hydroxylated α-Al2O3(0001) (15.3 bridging OH/nm²), band of the Hf-O stretch of O bonded to two Al and Hf (mixed with the skeletal bend at Al bonded to six O; Al-O stretch of O bonded to two Al and Hf; one mode per cell) at the reacting site before the step O-HfCl3* + H2O → O-HfCl2(OH)* + HCl (earlier: HfCl4 binds at O-H and loses Cl as HCl), cell covering 1.4 square nanometres | PBEsol | average length of the stretching bonds 1.979 angstrom
the gas-phase dissociative electron attachment e⁻ + SiCl2(OMe) → SiCl2⁻ + OCH3 | ωB97M-V//ωB97X-D3(BJ) (remark: not checked against measurements) | thermochemical threshold Eth(0 K) 1.77 eV
reaction Ti(CH3CH(CH3)O)4* + H* → Ti(CH3CH(CH3)O)3* + CH3CH(CH3)OH* on Al-terminated Al3Ti(110) | harmonic transition-state theory on rev-vdW-DF2 (remark: this method missed its lab check on barriers; the saddle is only one stage's, and another may be higher; DFT didn't follow the whole path) | common logarithm of the rate constant of the forward reaction in s⁻¹ per site, at 200 °C and unit coverages -6.3 | common logarithm of the rate constant of the forward reaction in s⁻¹ per site, at 300 °C and unit coverages -2.7 | common logarithm of the rate constant of the forward reaction in s⁻¹ per site, at 400 °C and unit coverages -0.2 | log10 kb (s⁻¹ per site, unit coverages) at 300 °C 3.8
isolated neutral Zr–Sb atom pair, state: lowest found, energy reference: free atoms | scalar-relativistic Hartree-Fock (remark: not checked against measurements) | interaction energy ΔE_int at 0.8 Å 608.9 eV | interaction energy ΔE_int at 0.9 Å 380.8 eV | interaction energy ΔE_int at 1 Å 249.4 eV | interaction energy ΔE_int at 1.1 Å 168.8 eV | interaction energy ΔE_int at 1.2 Å 115.7 eV | interaction energy ΔE_int at 1.3 Å 79.62 eV
isolated neutral Ca–W atom pair, lowest-energy electronic solution found, head-on encounter, energy as ECM | scalar-relativistic PBE0 (remark: not checked against measurements) | minimum interatomic separation R_min in a collision at 300 eV 0.842 angstrom | minimum interatomic separation R_min in a collision at 1000 eV 0.611 angstrom | minimum interatomic separation R_min in a collision at 3000 eV 0.435 angstrom
polar o-ZrO2 co-doped on the cation sublattice with Ga (3.12%) and Nb (3.12%), stress-free, one Zr30GaNbO64 SQS, homogeneous ferroelectric reversal along the tetragonal-mediated path | r²SCAN+rVV10 | saddle-point volume per cation site 33.91 Å^3 | theoretical Eg (at the transition state) 3.76 eV
H2O adsorbed on fluorinated hexagonal La2O3(0001), with 15.0 F per nm², coverage 0.83 per nm², intact | r²SCAN+rVV10 (remark: one of several forms of this termination; the surface is metastable, as it has a lower form; a bond of the surface opens) | total Bader charge summed over the adsorbate atoms, net of nuclear charge 0.03 e | vacuum level shift upon adsorption -0.09 eV
rutile TiO2 with 2 Al for Ti and 1 O vacancy in 8 formula units, lowest arrangement found, (101) film clamped to the lattice of RuO2, space group P1, the ideal rutile cell's axes, single domain at 0 K and fixed strain | PBEsol (remark: the same calculation in r2SCAN+rVV10 missed its lab check; undoped rutile TiO2 comes out much too soft) | orientationally averaged static dielectric constant 45.5 | static dielectric constant perpendicular to the film 67.0 | zero-frequency relative permittivity along a 31.2 | static dielectric constant along b 29.4 | static relative permittivity along the c axis 75.9
adsorbate-free W(110), recoil ejection of W from the surface, outermost W atom (10 W–W bonds to the surface) given a recoil energy of 11.18 eV along the outward normal, 0.85 nm² cell, 0 K, single trajectory | r²SCAN molecular dynamics | mag. moment on the W (atomic spheres, 15.94 fs) 0.00 Bohr magnetons | mag. moment on the W (atomic spheres, 33.28 fs) 1.46 Bohr magnetons | mag. moment on the W (atomic spheres, 49.12 fs) 2.05 Bohr magnetons | mag. moment on the W (atomic spheres, 70.85 fs) 3.44 Bohr magnetons | mag. moment on the W (atomic spheres, 96.8 fs) 3.91 Bohr magnetons | mag. moment on the W (atomic spheres, 123.11 fs) 4.16 Bohr magnetons
titanium-doped tetragonal-phase ZrO2 (P42/nmc), doping level 6.25% of cation sites, -2% biaxial strain relative to the polar phase's (001) plane, lowest-energy orientation for this phase, one Zr30Ti2O64 SQS cell | PBEsol (remark: the same calculation in r2SCAN+rVV10 missed its lab check) | total energy difference with respect to the Pca2_1 ferroelectric film 11.6 meV per formula unit
β-Si3N4 (space group P63/m), Pt on Si's site | r2SCAN | nearest-neighbour Pt–N distance, charge state +2 1.84 angstrom | Δr(Pt) from the lattice site, q = +2 0.28 angstrom | nearest-neighbour Pt–N distance, charge state +1 1.87 angstrom | Δr(Pt) from the lattice site, q = +1 0.34 angstrom | nearest-neighbour Pt–N distance, charge state -3 2.02 angstrom | Δr(Pt) from the lattice site, q = -3 0.57 angstrom
isolated neutral Si–Ag atom pair, lowest electronic state obtained, classical binary collision, repulsive part of the potential only, energy in the centre-of-mass frame | scalar-relativistic MP2 (remark: not checked against measurements; less sure, as one determinant describes the pair poorly) | diffusion cross-section Q⁽¹⁾ at E = 300 eV 2.30 Å² | diffusion cross-section Q⁽¹⁾ at E = 1000 eV 1.17 Å² | diffusion cross-section Q⁽¹⁾ at E = 3000 eV 0.560 Å²
H-covered Si(001)-2×1 with rebonded SB steps, reaction Cl(g) + H* → HCl(g) (abstraction by a radical) at a surface Si atom that is rebonded to a step, 4.73 nm² cell | HSE06-D3(BJ)//r²SCAN+rVV10 (remark: not checked against measurements; an electron probably moves on adsorption; the surface has already gained unpaired spins) | precursor-state adsorption energy before reaction (negative = bound) -1.84 eV
rocksalt tantalum(IV) carbide, silicon on the carbon site | r2SCAN (remark: not checked against measurements) | relaxation volume 11.0 Å^3 | rate of change of formation energy with (001) in-plane biaxial tensile strain -378 meV/% | strain derivative of the defect formation energy under uniaxial tension along [100] -160 meV/%
one H2O molecule incorporated in a-InGaZnO4 (intact or as two OH groups), at a site beside a void where it rests at charge 0 as two hydroxyls, with O bonded to Zn at 2.01 Å, Zn at 2.06 Å, In at 2.20 Å, and O bonded to Ga at 2.02 Å, In at 2.12 Å | HSE06 (remark: a learned potential made the glass; not checked against measurements, and a related check on crystals missed; one site in one model) | energy difference ΔE (two hydroxyls minus intact molecule) -0.17 eV
β-Sn (314) twin GB | RPBE (remark: the same calculation in r2SCAN missed its lab check; a lower structure may exist; may depend on the cell's size; sensitive to the k-points) | grain-boundary energy, γGB 0.163 J m-2